Calculated properties

orthorhombic GeO4Si [C2221, No. 20] was studied in GGA-PBEsol, where its lattice parameter a equals 7.076 angstrom, its b lattice parameter equals 7.080 angstrom, its c-axis length equals 7.014 angstrom, its calculated density equals 3.114 g/cc and its mean NN distance equals 1.649 angstrom.